Calculated properties

compound	space group	theory	cohesive energy E_coh [eV atom⁻¹]
monoclinic Li2ZrO3	C2/c	r2SCAN	5.85
NiSc	Pm-3m	r2SCAN+rVV10	5.02
RbTiO(AsO4)	Pna21	r2SCAN	5.16
alpha-KHF2	I4/mcm	r2SCAN	3.65